According to r²SCAN+rVV10, La4GaTeS2 (space group P2/m) has an interband ε2 (0.5 eV) of 32, an interband ε2 (0.75 eV) of 31, an interband ε2 (1 eV) of 22, an interband ε2 (1.25 eV) of 16, an interband ε2 (1.5 eV) of 10 and an interband ε2 (2 eV) of 6.9. According to DFT-r2SCAN, YCrAl5 (space group P4/mmm) has an interband ε2 (3 eV) of 19 and an interband ε2 (5 eV) of 9.3. At the DFT-r2SCAN level, Sc2AuN (space group Cmcm) shows an interband ε2 (3 eV) of 8.0 and an interband ε2 (5 eV) of 8.2. At the DFT-r2SCAN level, LaPd2Ga5 (space group Immm) shows an interband ε2 (3 eV) of 13 and an interband ε2 (5 eV) of 7.2. According to DFT-r2SCAN, Ca2Ni3PdGe4 (space group P-4m2) has an interband ε2 (3 eV) of 6.6 and an interband ε2 (5 eV) of 7.6. According to DFT-r2SCAN, YRuAl5 (space group P4/mmm) has an interband ε2 (0.5 eV) of 62, an interband ε2 (0.75 eV) of 27, an interband ε2 (1 eV) of 19, an interband ε2 (1.25 eV) of 17, an interband ε2 (1.5 eV) of 23 and an interband ε2 (2 eV) of 16. At the DFT-r2SCAN level, HfFe2P2 (space group P-3m1) shows an interband ε2 (3 eV) of 13 and an interband ε2 (5 eV) of 9.9. At the DFT-r2SCAN level, Ba2Rh2In3 (space group C2/m) shows an interband ε2 (0.5 eV) of 57, an interband ε2 (0.75 eV) of 46, an interband ε2 (1 eV) of 35, an interband ε2 (1.25 eV) of 21, an interband ε2 (1.5 eV) of 16 and an interband ε2 (2 eV) of 14.